Simulation summary

crystal, symmetry, case, theory, volume [A^3/atom]
indium tin selenide (In₄SnSe₈), R3m, [11̄00] axis strained uniaxially by +1.5%, PET-OMAD-S (machine-learned potential), 27
HgZn₃STe₃, R3m, +0.75% (0001) biaxial strain, MS-B86bl, 28